Simulation summary

1. a-InGaZnO4 (low density, 4.75 g/cc), O atom (bonded to 2 In and 2 Zn; 2.59 Å from the defect) at an O vacancy (charge 0; the missing O was bonded to 1 In and 3 Zn; nearest metals Zn at 1.6 Å, In at 1.6 Å, Zn at 2.3 Å, Zn at 3.0 Å and Zn at 3.1 Å): r²SCAN (remark: such values missed their lab check; a learned potential made the glass; includes a lasting rearrangement of the glass) electric quadrupole coupling constant C_Q of the O-17 nucleus 1.26 MHz, asymmetry parameter η of the electric field gradient tensor 0.54